DFT results

crystal & space group & system & method & remark & result \\
\hline
Y$_{2}$MnRe$_{3}$Al$_{4}$C$_{2}$ & Fmmm & - & r²SCAN & - & N(E) within ~0.4 eV of E$_{F}$ 0.430 states/eV per atom; spin polarisation near the Fermi level -8.93 %; maximum site-projected spin moment 2.463 Bohr magnetons \\
TaRuCoPt & P2/m & - & r2SCAN+rVV10 & - & N(E) within ~0.4 eV of E$_{F}$ 0.637 states/eV per atom \\
Pt$_{2}$Ag$_{3}$Au$_{3}$ & Fmmm & - & DFT-LDA & - & N(E) within ~0.4 eV of E$_{F}$ 0.373 states/eV per atom \\
titanium aluminide & Pnma & - & r²SCAN & - & N(E) within ~0.4 eV of E$_{F}$ 0.621 states/eV per atom \\
BaAgSO & Pmmm & - & HSE & - & N(E) within ~0.4 eV of E$_{F}$ 0.169 states/eV per atom; frequency of the highest optical mode at Γ in the computed cell 390.4 cm⁻¹ \\
CrCo2 & Fmmm & - & HSE & - & N(E) within ~0.4 eV of E$_{F}$ 0.655 states/eV per atom; frequency of the highest optical mode at Γ in the computed cell 333.5 cm⁻¹ \\
LaCo$_{2}$Sb$_{2}$ & Fmmm & - & r2SCAN+rVV10 & - & N(E) within ~0.4 eV of E$_{F}$ 0.458 states/eV per atom; spin polarisation near the Fermi level -17.26 %; maximum site-projected spin moment 1.079 Bohr magnetons \\
Pt$_{4}$Ni & C2/m & - & GGA-PBEsol & - & N(E) within ~0.4 eV of E$_{F}$ 1.447 states/eV per atom; spin polarisation near the Fermi level -19.55 %; maximum site-projected spin moment 0.780 Bohr magnetons \\
YZrZn$_{2}$ & P4/mmm & - & DFT-LDA & - & N(E) within ~0.4 eV of E$_{F}$ 0.802 states/eV per atom \\
Sc$_{6}$InAgZn$_{4}$ & I4/mmm & - & r2SCAN+SOC & - & N(E) within ~0.4 eV of E$_{F}$ 0.733 states/eV per atom \\
NbRhPtZn & F222 & - & HSE & - & N(E) within ~0.4 eV of E$_{F}$ 0.288 states/eV per atom \\
CrFe$_{2}$ScN & P4/mmm & - & rev-vdW-DF2 & - & N(E) within ~0.4 eV of E$_{F}$ 0.954 states/eV per atom; spin polarisation near the Fermi level -11.23 %; maximum site-projected spin moment 1.286 Bohr magnetons \\
SnMo$_{3}$S$_{2}$Se$_{6}$ & P3m1 & - & r2SCAN+D3(BJ) & - & N(E) within ~0.4 eV of E$_{F}$ 0.167 states/eV per atom \\
AuMgNNi$_{2}$ & P4/mmm, tetragonal & - & HSE12s & - & N(E) within ~0.4 eV of E$_{F}$ 0.302 states/eV per atom \\
IrPtAg$_{2}$Cu$_{6}$ & Pm & - & r²SCAN & - & N(E) within ~0.4 eV of E$_{F}$ 0.402 states/eV per atom; frequency of the highest optical mode at Γ in the computed cell 249.5 cm⁻¹ \\
V$_{2}$W & Fmmm & - & WC & - & N(E) within ~0.4 eV of E$_{F}$ 1.198 states/eV per atom \\
CrAu2Pd & P4/mmm & - & DFT-LDA & - & N(E) within ~0.4 eV of E$_{F}$ 0.660 states/eV per atom; spin polarisation near the Fermi level 80.39 %; maximum site-projected spin moment 3.681 Bohr magnetons \\
La6AsP3Se2 & C2 & +1.6% biaxial strain in the (100) plane & r2SCAN+SOC & - & N(E) within ~0.4 eV of E$_{F}$ 0.342 states/eV per atom; strain energy per atom 5.369 meV per atom; average in-plane stress (tensile positive) 1.873 GPa \\
CrCo$_{3}$Ni & Cm & - & GGA-PBEsol & doubtful & N(E) within ~0.4 eV of E$_{F}$ 1.304 states/eV per atom; spin polarisation near the Fermi level -24.19 %; Hill shear modulus 133.2 GPa; isotropic Young's modulus in the Voigt–Reuss–Hill (VRH) scheme 335.9 GPa; frequency of the highest optical mode at Γ in the computed cell 280.6 cm⁻¹; maximum site-projected spin moment 1.174 Bohr magnetons \\
AlNb$_{2}$W$_{3}$ & P2/m & - & DFT-LDA & - & N(E) within ~0.4 eV of E$_{F}$ 0.715 states/eV per atom \\
CsTaF$_{3}$ & Pm$\bar{3}$m & - & PBEsol+SOC & doubtful: a missing or small moment may come from starting with too little spin, or none & N(E) within ~0.4 eV of E$_{F}$ 0.860 states/eV per atom \\
GdYBi & I4/mmm & - & GGA-PBEsol & - & N(E) within ~0.4 eV of E$_{F}$ 1.145 states/eV per atom; spin polarisation near the Fermi level -20.79 %; frequency of the highest optical mode at Γ in the computed cell 143.1 cm⁻¹; maximum site-projected spin moment 7.409 Bohr magnetons \\
Co$_{2}$Al$_{2}$PbSi & Imma & on the lattice of Co2Al2SiGe & GGA-PBEsol & - & N(E) within ~0.4 eV of E$_{F}$ 0.490 states/eV per atom \\
Ba$_{2}$Ag$_{2}$SO$_{3}$ & Fmmm & - & GGA-PBEsol & - & N(E) within ~0.4 eV of E$_{F}$ 0.357 states/eV per atom; Hill shear modulus 34.16 GPa; isotropic Young's modulus in the Voigt–Reuss–Hill (VRH) scheme 89.46 GPa; frequency of the highest optical mode at Γ in the computed cell 543.9 cm⁻¹; Poisson's ratio (Voigt–Reuss–Hill average) 0.309; longitudinal wave speed c$_{L}$ in a polycrystal 4.425 km s⁻¹ \\